According to PBE+D3(BJ), a neutral Mo vacancy (site 1 of 2) in WMo3Se8 (space group P-6m2) (36-atom cell, from the pure elements) has a defect formation energy of 5.4 eV.
At the PET-MAD-S 1.6 (machine-learned potential) level, a neutral Bi-on-Sn antisite in Cu2SnBi (space group P-6m2) (32-atom cell, from the pure elements) shows a defect formation energy of 0.2 eV.
According to r2SCAN+D4, a neutral Sb vacancy (site 2 of 6) in Ga2AlSb3 (space group P3m1) (36-atom cell, from the pure elements) (remark: doubtful: it includes the strain energy of another functional's geometry) has a defect formation energy of 3.5 eV.
According to r2SCAN+D3(BJ), a neutral Sn-on-S antisite (next to 3 Ta) in TaSnS4 (space group P-3m1) (24-atom cell, from the pure elements) has a defect formation energy of 3.0 eV.